Fe$_2$CoPdNi$_2$(1 0 0) surface (C2/m), slab thickness = 3.8 Å by GGA-PBEsol => mean nearest-neighbour (NN) spacing 2.350 Å, z$_{max}$ − z$_{min}$ of the slab's atomic positions 2.299 Å, min. internuclear distance 2.295 Å
Pt$_3$Ni$_7$(1 1 0) surface (Pmm2), slab thickness = 6.3 Å by HSE (remark: doubtful: it includes the strain energy of another functional's geometry) => γ$_{surf}$ 1.4 J/m2
CoAlCl$_6$ (C2), 2D sheet, 2L by rVV10 => calculated E$_{gap}$ 1.3 eV
Ca$_2$SnGeTe$_4$ (P2/m), gallium incorporated on the tin sublattice ($\mathrm{Ga_{Sn}}$), sublattice concentration 1/4 by optB88-vdW (remark: doubtful: it includes the strain energy of another functional's geometry) => substitution energy E$_{sub}$ 0.6 eV